| Compound | Symmetry | System | Theory | Remark | Result |
|---|---|---|---|---|---|
| ruthenium (Ru) | P6_3/mmc | silver impurity atom on the (0001) facet, close-packed type A step with a fourfold microfacet, unreconstructed (01-19) vicinal slab, step types alternating between A and B, terraces of mean width 10.5 Å, 8.1 Å of step length per Ag atom | r2SCAN+rVV10 on rescaled PBEsol geometries | not checked against measurements | terrace-to-step segregation energy (lowest-energy site on each, positive for enrichment at steps) 0.48 eV; change in step energy per unit length on moving Ag from the terrace to the step -59 meV/Å; log₁₀(θ_step/θ_terrace) for the most favorable step and terrace sites in the dilute Boltzmann limit at 25 °C 8.1; log₁₀(θ_step/θ_terrace) for the most favorable step and terrace sites in the dilute Boltzmann limit at 200 °C 5.1; log₁₀(θ_step/θ_terrace) for the most favorable step and terrace sites in the dilute Boltzmann limit at 400 °C 3.6 |
| Cu | Fm-3m | adsorbed atomic F on the (100) surface, unreconstructed, with the step along [011], on the vicinal (9 -1 1) surface with terraces 11.4 Å wide, one F per 7.6 Å of step | DFT-PBEsol | not checked against measurements | terrace-to-step segregation energy (lowest-energy site on each, positive for enrichment at steps) 0.31 eV; change in step energy per unit length on moving F from the terrace to the step -40 meV/Å; log₁₀(θ_step/θ_terrace) for the most favorable step and terrace sites in the dilute Boltzmann limit at 25 °C 5.2; log₁₀(θ_step/θ_terrace) for the most favorable step and terrace sites in the dilute Boltzmann limit at 200 °C 3.2; log₁₀(θ_step/θ_terrace) for the most favorable step and terrace sites in the dilute Boltzmann limit at 400 °C 2.3 |